Simulation summary

1. SiH$_{3}$(ads) on Ru(0001) with an initial acetylacetonate coverage of 2.5 per nm², 1.59 nm² cell, acac: acetylacetonate: optB88-vdW//rev-vdW-DF2 (remark: the same calculation in rev-vdW-DF2 missed its lab check on clean surfaces; the clean surface's cell may differ in width) ΔE$_{ads}$ relative to the clean surface (positive = weaker adsorption) 0.30 eV
2. Rh(CH3NC(CH3)NCH2)(CO)2 adsorbed on Rh(111) precovered with 23.5 B per nm², supercell area of 1.57 nm²: rev-vdW-DF2 (remark: this method missed its lab check on clean surfaces; the surface itself rearranges; the layer rearranges into a lower form than its reference; an adsorbed state may be short-lived; a bond is so stretched that an adsorbate may be little more than its pieces; a ligand is bound by another atom than usual; the search may have missed a lower arrangement of the layer; it binds differently on the clean surface) ΔE$_{ads}$ relative to the clean surface (positive = weaker adsorption) 0.00 eV
3. N(CH$_{3}$)$_{2}$-precovered Mo(110) (4.5 N(CH$_{3}$)$_{2}$ per nm²) with adsorbed H$_{2}$, supercell area of 1.12 nm²: optB88-vdW//rev-vdW-DF2 (remark: the same calculation in rev-vdW-DF2 missed its lab check on clean surfaces; it may split as it lands; it binds differently on the clean surface) ΔE$_{ads}$ relative to the clean surface (positive = weaker adsorption) 0.27 eV